Computed values

Compound; Case; Theory; Remark; Result
amorphous In-Zn oxide (In:Zn = 2:1); "In atom (with a share of the trapped electrons; neighbours O at 2.19, 2.20, 2.21 and 2.21 Å; nearest metal Zn at 2.62 Å; 3.95 Å from the defect) at interstitial H (charge -1; as a hydroxyl; nearest metals Zn at 2.5 Å, In at 2.6 Å, In at 2.6 Å, Zn at 2.7 Å and In at 2.9 Å)"; LAK on r2SCAN geometries; "such values missed their lab check, which had only other elements; a learned potential made the glass; it may ionize in a larger cell; metals trap two of the electrons, and in HSE06 such forms are almost never as stable as charge +1; includes a lasting rearrangement of the glass"; "¹¹⁵In C_Q -111 MHz; asymmetry η_Q of the quadrupole coupling tensor 0.24"
a-InGaZnO (In:Ga:Zn = 2:1:3); "In atom (bonded to 5 O and 1 H; to 6 O without the defect; 1.88 Å from the defect) at an O vacancy with two H 3.6 and 3.9 Å away (charge +2; as one H on metal and a hydroxyl; the missing O was bonded to 1 In and 3 Zn; the metals nearest to the vacant site are Zn at 1.7 Å, Zn at 2.2 Å, Zn at 2.2 Å, In at 2.5 Å and Zn at 3.0 Å)"; LAK on r2SCAN geometries; "such values missed their lab check, which had only other elements; a learned potential made the glass"; ¹¹⁵In C_Q -75 MHz
amorphous In-Ga-O with In:Ga = 3:1; "In atom (with a share of the trapped electrons; neighbours O at 2.13, 2.16, 2.22 and 2.23 Å; nearest metal Ga at 2.68 Å; 1.6 Å from the defect) at an O vacancy (charge 0; the missing O was bonded to 2 In and 1 Ga; nearest metals In at 1.6 Å, Ga at 1.6 Å, In at 2.3 Å, In at 3.2 Å and Ga at 3.5 Å)"; DFT-r2SCAN; "such values missed their lab check, which had only other elements; a learned potential made the glass"; "¹¹⁵In C_Q -151 MHz; asymmetry η_Q of the quadrupole coupling tensor 0.68"
a-InGaZnO (In:Ga:Zn = 2:3:1); "In atom (bonded to 6 O; 2.56 Å from the defect) at an O vacancy holding two H (charge +2; as one H on metal and a hydroxyl; the missing O was bonded to 2 In and 1 Ga; nearest metals Ga at 1.8 Å, In at 2.1 Å, In at 2.5 Å, Ga at 2.9 Å and Zn at 3.1 Å)"; HSE06 on r2SCAN geometries; "such values missed their lab check, which had only other elements; a learned potential made the glass"; ¹¹⁵In C_Q -255 MHz
amorphous In2O3; "In atom (bonded to 6 O; 3.73 Å from the defect) at an O vacancy holding two H (charge 0; as two H on metals; the missing O was bonded to 3 In; nearest metals In at 2.2 Å, In at 2.3 Å, In at 2.4 Å, In at 3.2 Å and In at 3.2 Å)"; LAK on r2SCAN geometries; "such values missed their lab check, which had only other elements; a learned potential made the glass"; ¹¹⁵In C_Q -104 MHz
amorphous In-Ga-O with In:Ga = 1:1; "In atom (bonded to 6 O; 2.78 Å from the defect) at interstitial H (charge -1; as a hydroxyl; nearest metals In at 2.4 Å, Ga at 2.6 Å, In at 2.8 Å, Ga at 3.1 Å and Ga at 3.3 Å)"; LAK on r2SCAN geometries; "such values missed their lab check, which had only other elements; a learned potential made the glass; metals trap two of the electrons, and in HSE06 such forms are almost never as stable as charge +1"; ¹¹⁵In C_Q -216 MHz
amorphous In-Ga-O with In:Ga = 2:1; "In atom (bonded to 6 O; 3.40 Å from the defect) at an O vacancy holding one H (charge +1; as H on metal; the missing O was bonded to 2 In and 1 Ga; nearest metals In at 1.9 Å, Ga at 2.0 Å, In at 2.5 Å, In at 3.4 Å and In at 3.4 Å)"; DFT-r2SCAN; "such values missed their lab check, which had only other elements; a learned potential made the glass"; "¹¹⁵In C_Q 124 MHz; asymmetry η_Q of the quadrupole coupling tensor 0.09"
a-InGaZnO (In:Ga:Zn = 5:1:6); "In atom (bonded to 5 O; 2.23 Å from the defect) at an O vacancy holding two H (charge +2; as one H on metal and a hydroxyl; the missing O was bonded to 1 In and 2 Zn; nearest metals Zn at 1.9 Å, Zn at 2.0 Å, In at 2.2 Å, Zn at 2.7 Å and Zn at 3.1 Å)"; HSE06 on r2SCAN geometries; "such values missed their lab check, which had only other elements; a learned potential made the glass"; ¹¹⁵In C_Q -335 MHz
amorphous In-Zn oxide (In:Zn = 5:1); "In atom (bonded to 5 O; 2.85 Å from the defect) at interstitial H (charge +1; as a hydroxyl; nearest metals Zn at 2.4 Å, In at 2.7 Å, In at 2.8 Å, In at 3.0 Å and In at 3.5 Å)"; LAK on r2SCAN geometries; "such values missed their lab check, which had only other elements; a learned potential made the glass; the sign means little, as η is near 1"; ¹¹⁵In C_Q -214 MHz
a-InGaZnO (In:Ga:Zn = 2:1:2); "In atom (bonded to 4 O; to 5 O without the defect; 2.46 Å from the defect) at an O vacancy with one H 2.2 Å away (charge -1; as H on metal; the missing O was bonded to 3 In and 1 Ga; the metals nearest to the vacant site are Ga at 1.6 Å, In at 2.2 Å, In at 2.5 Å, In at 2.5 Å and Ga at 3.4 Å)"; LAK on r2SCAN geometries; "such values missed their lab check, which had only other elements; a learned potential made the glass; it may ionize in a larger cell; metals trap two of the electrons, and in HSE06 such forms are almost never as stable as charge +1"; ¹¹⁵In C_Q -241 MHz
a-InGaZnO (In:Ga:Zn = 3:2:1); "In atom (bonded to 6 O; to 7 O without the defect; 2.96 Å from the defect) at interstitial H (charge +1; as a hydroxyl; nearest metals Ga at 2.4 Å, In at 2.5 Å, In at 2.8 Å, In at 2.9 Å and In at 3.0 Å)"; HSE06 on r2SCAN geometries; "such values missed their lab check, which had only other elements; a learned potential made the glass"; ¹¹⁵In C_Q -299 MHz
amorphous In-Ga-O with In:Ga = 1:2; In atom (bonded to 5 O at 2.10 to 2.22 Å), defect-free, quenched sample 5; DFT-r2SCAN; "such values missed their lab check, which had only other elements; a learned potential made the glass"; "¹¹⁵In C_Q 193 MHz; asymmetry η_Q of the quadrupole coupling tensor 0.33"
a-InGaZnO (In:Ga:Zn = 3:1:1); In atom (bonded to 5 O at 2.09 to 2.23 Å), defect-free, quenched sample 5; HSE06 on r2SCAN geometries; "such values missed their lab check, which had only other elements; a learned potential made the glass"; ¹¹⁵In C_Q -227 MHz
amorphous In-Ga-Zn oxide (In:Ga:Zn = 10:1:1); "In atom (bonded to 6 O; to 5 O without the defect; 4.00 Å from the defect) at an O vacancy holding two H (charge 0; as two H on metals; the missing O was bonded to 3 In and 1 Ga; nearest metals Ga at 1.8 Å, In at 2.3 Å, In at 2.4 Å, In at 2.5 Å and In at 3.6 Å)"; DFT-r2SCAN; "such values missed their lab check, which had only other elements; a learned potential made the glass; includes a lasting rearrangement of the glass"; "¹¹⁵In C_Q 113 MHz; asymmetry η_Q of the quadrupole coupling tensor 0.64"
amorphous In-Zn oxide (In:Zn = 1:1); In atom (bonded to 5 O at 2.02 to 2.20 Å), defect-free, quenched sample 6; DFT-r2SCAN; "such values missed their lab check, which had only other elements; a learned potential made the glass"; "¹¹⁵In C_Q 314 MHz; asymmetry η_Q of the quadrupole coupling tensor 0.48"
amorphous In-Ga-Zn oxide (In:Ga:Zn = 4:1:1); "In atom (bonded to 6 O; 3.72 Å from the defect) at an O vacancy with one H 3.6 Å away (charge -1; as H on metal; the missing O was bonded to 2 In, 1 Ga and 1 Zn; the metals nearest to the vacant site are Zn at 1.8 Å, In at 1.8 Å, Zn at 2.5 Å, In at 2.7 Å and In at 3.5 Å)"; LAK on r2SCAN geometries; "such values missed their lab check, which had only other elements; a learned potential made the glass; it may ionize in a larger cell; metals trap two of the electrons, and in HSE06 such forms are almost never as stable as charge +1"; ¹¹⁵In C_Q 157 MHz